| Compound | Space group | Case | Functional | Result |
|---|---|---|---|---|
| Y5Rh4Au | P4/mmm | - | DFT (r2SCAN) | second-order elastic constant C11 157 GPa; second-order elastic constant C12 96.6 GPa; second-order elastic constant C13 78.7 GPa; second-order elastic constant C33 176 GPa; second-order elastic constant C44 36.0 GPa; second-order elastic constant C66 34.3 GPa |
| Na3Y2MnSe6 | C2/m | - | DFT (r2SCAN) | μ_0M_s 0.16 T; spin polarization at the Fermi level 100 % |
| Cs3NaIrO6 | R-3c | - | hybrid DFT (HSE06) | theoretical minimum direct energy gap 1.36 eV |
| Ra2CuSi2O7 | P-421m | - | DFT (r2SCAN) | density of states effective mass for electrons 24 m₀; effective conduction band density of states (300 K) 2.9e+21 per cm³; spacing of the two lowest conduction bands in the spin channel of the CBM 2.15 eV; m_h 3.9 m₀; hole DOS mass m_dh 8.3 m₀; VB effective density of states at 300 K 6e+20 per cm³ |
| CsRb3K2I6 | C2/m | - | r²SCAN shifted to the HSE06 gap + SOC | long-wavelength limit of the optical refractive index n_∞ 1.71; high-frequency dielectric constant ε_∞ 2.91; index of refraction n for 589 nm light 1.75; birefringence Δn at long wavelengths 0.001; birefringence Δn at 589 nm 0.002; Abbe number 26 |
| NaLiTe | Pnma | - | r²SCAN+rVV10 | second-order elastic constant C11 51.2 GPa; second-order elastic constant C12 14.6 GPa; second-order elastic constant C13 12.5 GPa; second-order elastic constant C22 55.1 GPa; second-order elastic constant C23 20.6 GPa; second-order elastic constant C33 42.4 GPa |
| MgSn2Te3 | Fddd | - | r²SCAN+rVV10 | band center ε_5p − E_VBM of occupied Te states -2.88 eV |
| Na3UPu2S6 | C2/m | - | DFT (r2SCAN) | magnetic moment per atom 1.08 μB/atom |
| Sc3Pd2Ag4 | C2/c | - | DFT (r2SCAN) | palladium electric field gradient (V_zz) 11.3 ×10²¹ V/m²; asymmetry parameter of the electric field gradient at Pd 0.57; magnitude of C_Q(Pd) 180 MHz; highest Pd NQR frequency 51.1 MHz |
| La2B3C2 | P2/m | - | DFT (r2SCAN) | nearest-neighbour bond length d(B–C) 1.44 Å; nearest-neighbour bond length d(La–C) 2.77 Å |
| La2MgIr3Si4 | P-4m2 | 193Ir Mössbauer parameters | DFT (r2SCAN) | mean IS (vs. metallic Ir) 0.77 mm/s |
| La2Ga3Al5 | Ibam | - | DFT (r2SCAN) | hyperbolic spectral bandwidth Δ(ħω) 0.00 eV; mean imaginary part of the interband dielectric function from 800 to 2500 nm 46 |